strontium calcium tin nitride Sr5Ca2Sn3N2 (Cmmm) | r2SCAN | ε1 at 633 nm: 9.9 | Im(ε) at 633 nm: 10
CaY2CSb (P4/mmm) | r2SCAN | ε1 at 633 nm: 4.0 | Im(ε) at 633 nm: 7.6
Ti-Au-In compound Ti3Au2In3 (P-62m) | r2SCAN | ε1 at 633 nm: 1.3 | Im(ε) at 633 nm: 21
Mg-Cu compound MgCu8 (I4/mmm) | r2SCAN | ε1 at 633 nm: -12 | Im(ε) at 633 nm: 4.6
lanthanum platinum zinc antimonide La2Pt4ZnSb3 (P-4m2) | r2SCAN | ε1 at 633 nm: 3.6 | Im(ε) at 633 nm: 15
Ta-W-Zn compound TaWZn4 (F-43m) | r2SCAN | ε1 at 633 nm: 5.2 | Im(ε) at 633 nm: 20
Y6GaP2Se3 (C2/m) | r2SCAN | ε1 at 633 nm: 2.0 | Im(ε) at 633 nm: 6.1
lanthanum scandium platinum phosphide La2ScPt7P3 (I-4m2) | r2SCAN | ε1 at 633 nm: 5.6 | Im(ε) at 633 nm: 21
barium platinum gallium germanide BaPt2GaGe (P4/nmm) | r2SCAN | ε1 at 633 nm: -4.2 | Im(ε) at 633 nm: 11
Au-Ag-In compound Au2AgIn (I4/mmm) | r2SCAN | ε1 at 633 nm: -16 | Im(ε) at 633 nm: 12
TiPd2In2 (Pmmn) | r2SCAN | ε1 at 633 nm: -0.55 | Im(ε) at 633 nm: 21
Y-Ru-Pt compound Y2RuPt (P4/mmm) | r2SCAN | ε1 at 633 nm: -4.4 | Im(ε) at 633 nm: 16
Sr-Ca-Pd compound Sr2CaPd (Cmcm) | r2SCAN | ε1 at 633 nm: -7.4 | Im(ε) at 633 nm: 6.6
Y-Pt-Cu-Ga compound YPtCuGa2 (P4/nmm) | r2SCAN | ε1 at 633 nm: -9.2 | Im(ε) at 633 nm: 13
DySe2 (P4/nmm) | r2SCAN | ε1 at 633 nm: 1.3 | Im(ε) at 633 nm: 1.9
TiIrPtGa (I-4m2) | r2SCAN | ε1 at 633 nm: 17 | Im(ε) at 633 nm: 21
strontium rhodium germanide Sr3Rh4Ge4 (I-43m) | r2SCAN | ε1 at 633 nm: -0.67 | Im(ε) at 633 nm: 13
scandium iron silicide ScFeSi (I4/mmm) | r2SCAN | ε1 at 633 nm: -0.80 | Im(ε) at 633 nm: 16
SrCaN (C2/m) | r2SCAN+rVV10 | ε1 at 633 nm: 6.4 | Im(ε) at 633 nm: 3.2
SrIrSiN (P4/nmm) | r2SCAN | ε1 at 633 nm: 5.1 | Im(ε) at 633 nm: 9.1
Ca-Mg-Pd compound CaMg4Pd2 (P4_2/mnm) | r2SCAN | ε1 at 633 nm: -14 | Im(ε) at 633 nm: 9.4
Ca12Rh5 (I4/m) | r2SCAN | ε1 at 633 nm: -3.3 | Im(ε) at 633 nm: 13
Tb4SiBr6 (Pbam) | r2SCAN+rVV10 | ε1 at 633 nm: 10 | Im(ε) at 633 nm: 2.2
Ca-Ag-Zn compound CaAg6Zn6 (Immm) | r2SCAN | ε1 at 633 nm: -20 | Im(ε) at 633 nm: 12
scandium platinum gallium germanide ScPtGaGe (Cmc2_1) | r2SCAN | ε1 at 633 nm: 3.6 | Im(ε) at 633 nm: 21
copper silicide Cu2Si (Immm) | r2SCAN | ε1 at 633 nm: -11 | Im(ε) at 633 nm: 14
scandium bismuth antimonide Sc3BiSb2 (Immm) | r2SCAN+rVV10 | ε1 at 633 nm: 8.5 | Im(ε) at 633 nm: 17
Ta-Nb-Zn compound Ta4Nb3Zn (P4/mmm) | r2SCAN | ε1 at 633 nm: -6.6 | Im(ε) at 633 nm: 21
calcium lanthanum nickel germanide CaLaNi4Ge2 (P-6m2) | r2SCAN | ε1 at 633 nm: -1.6 | Im(ε) at 633 nm: 10
Lu-Pd-Zn compound LuPdZn (P-62m) | r2SCAN | ε1 at 633 nm: -9.8 | Im(ε) at 633 nm: 12
NiIr3 (I4/mmm) | r2SCAN | ε1 at 633 nm: -24 | Im(ε) at 633 nm: 44
Ba-Ni-Sn compound Ba3Ni2Sn7 (Cmmm) | r2SCAN | ε1 at 633 nm: -0.99 | Im(ε) at 633 nm: 16